Simulation summary

Within PET-OMat-S (machine-learned potential), Au₂P₃ (C2/m, monoclinic) (+4.5% uniaxial strain along [001], other dimensions held) is found to have a strain-induced change in total energy of 13.35 meV atom⁻¹ and a stress along the uniaxial loading direction (positive for tension) of 4.716 GPa. InGa₂AlO₆ (R3, rhombohedral) (+2.4% biaxial strain in the (0001) plane) was studied in SevenNet-0 (machine-learned potential), where its strain-induced change in total energy equals 14.11 meV atom⁻¹ and its mean in-plane stress σ∥ (positive = tensile) equals 8.745 GPa. Within PBEsol, alpha-gallium oxide (+3% shear strain between [0001] and [1-100]) is found to have a strain-induced change in total energy of 2.198 meV atom⁻¹ and a shear stress of 2.385 GPa. tetragonal hafnium oxide (+4.5% biaxial strain in the (001) plane, other dimensions held) was studied in PET-MAD-S 1.6 (machine-learned potential), where its strain-induced change in total energy equals 81.91 meV atom⁻¹ and its mean in-plane stress σ∥ (positive = tensile) equals 23.90 GPa. Within PET-OMat-S (machine-learned potential), 10H-zinc sulfide (+3% uniaxial strain along [11-20]) is found to have a strain-induced change in total energy of 5.084 meV atom⁻¹ and a stress along the uniaxial loading direction (positive for tension) of 2.606 GPa. BaCaNb₂O₆ (P4/mmm, tetragonal) (+0.75% uniaxial strain along [100]) was studied in PBEsol, where its strain-induced change in total energy equals 0.603 meV atom⁻¹ and its stress along the uniaxial loading direction (positive for tension) equals 2.031 GPa. Within PBEsol, TiSiC₂ (P3m1, trigonal) (-2.4% uniaxial strain along [11-20], other dimensions held) is found to have a strain-induced change in total energy of 8.026 meV atom⁻¹ and a stress along the uniaxial loading direction (positive for tension) of -8.719 GPa. Within LDA, zirconium monosilicide (ZrSi) (P6₃/mmc, hexagonal) (-1.6% biaxial strain in the (0001) plane) is found to have a strain-induced change in total energy of 4.678 meV atom⁻¹ and a mean in-plane stress σ∥ (positive = tensile) of -2.242 GPa. Within GFN1-xTB (tight binding), Pb₃SnSe₄ (P4/mmm, tetragonal) (+1.6% uniaxial strain along [110]) is found to have a strain-induced change in total energy of 5.576 meV atom⁻¹ and a stress along the uniaxial loading direction (positive for tension) of 4.338 GPa. Within PBE, InGaO₃ (R3̄, rhombohedral) (+1.12% shear strain between [1-100] and [11-20]) is found to have a strain-induced change in total energy of 0.361 meV atom⁻¹ and a shear stress of 0.849 GPa. Within MACE-MPA-0 (machine-learned potential), Sr₂SnS₄ (Ama2, orthorhombic) (+1.2% biaxial strain in the (010) plane) is found to have a strain-induced change in total energy of 1.774 meV atom⁻¹ and a mean in-plane stress σ∥ (positive = tensile) of 0.840 GPa. Within MACE-MPA-0 (machine-learned potential), Ag₆Cu₆Sn₃Sb (Pmm2, orthorhombic) (-3% biaxial strain in the (001) plane) is found to have a strain-induced change in total energy of 7.588 meV atom⁻¹ and a mean in-plane stress σ∥ (positive = tensile) of -2.317 GPa. Within PBEsol, a 2D sheet of Ti₂Sn₂S₇Se (+3.2% uniaxial strain along a shortest lattice vector, other dimensions held) (remark: doubtful) is found to have a strain-induced change in total energy of 6.578 meV atom⁻¹. Within PBEsol, InAl3N4 (P3m1) (-2.4% uniaxial strain along [0001]) is found to have a strain-induced change in total energy of 6.198 meV atom⁻¹ and a stress along the uniaxial loading direction (positive for tension) of -6.804 GPa. Within optB88-vdW, ordered Mg₀.₅Zn₀.₅O (P3m1, trigonal) (+0.5% biaxial strain in the (0001) plane) is found to have a strain-induced change in total energy of 0.416 meV atom⁻¹ and a mean in-plane stress σ∥ (positive = tensile) of 1.065 GPa. TiPdSi₂ (Pmc2₁, orthorhombic) (-1.5% biaxial strain in the (001) plane) was studied in PET-OMat-S (machine-learned potential), where its strain-induced change in total energy equals 3.827 meV atom⁻¹ and its mean in-plane stress σ∥ (positive = tensile) equals -2.658 GPa.